When an O atom (bonded to 1 In and 2 Ga; 1.71 Å from the defect) at interstitial H (charge +1; as a hydroxyl; nearest metals Zn at 2.4 Å, Zn at 2.4 Å, In at 2.5 Å, Ga at 2.6 Å and Ga at 2.9 Å) in amorphous InGaZnO₄ generated with a cooling rate of 3 K/ps is calculated with HSE06 on r2SCAN geometries (remark: such values missed their lab check; a learned potential made the glass; includes a lasting rearrangement of the glass), the ¹⁷O QCC (C_Q) is 4.39 MHz.
We ran LAK on r2SCAN geometries on an O atom (bonded to 4 In; 3.27 Å from the defect) at an O vacancy holding two H (charge +2; as one H on metal and a hydroxyl; the missing O was bonded to 3 In; nearest metals In at 1.8 Å, In at 2.2 Å, In at 2.3 Å, In at 3.7 Å and In at 3.7 Å) in amorphous In-Ga oxide (In:Ga = 3:1) (remark: such values missed their lab check; a learned potential made the glass; the sign means little, as η is near 1) and found that its ¹⁷O QCC (C_Q) is -0.74 MHz.
When an O atom (bonded to 3 In; 3.13 Å from the defect) at an O vacancy (charge +2; the missing O was bonded to 3 In and 1 Zn; nearest metals Zn at 2.1 Å, In at 2.2 Å, In at 2.8 Å, In at 2.9 Å and Ga at 3.1 Å) in amorphous multicomponent oxide with In, Ga and Zn cations in a mole ratio of 2:1:1 is calculated with HSE06 on r2SCAN geometries (remark: such values missed their lab check; a learned potential made the glass; includes a lasting rearrangement of the glass), the ¹⁷O QCC (C_Q) is 4.31 MHz.
When an O atom (bonded to 4 In at 2.10 to 2.25 Å) in amorphous In-Ga-Zn oxide (In:Ga:Zn = 10:1:1) (defect-free, quenched sample 2) is calculated with HSE06 on r2SCAN geometries (remark: such values missed their lab check; a learned potential made the glass), the ¹⁷O QCC (C_Q) is 2.02 MHz.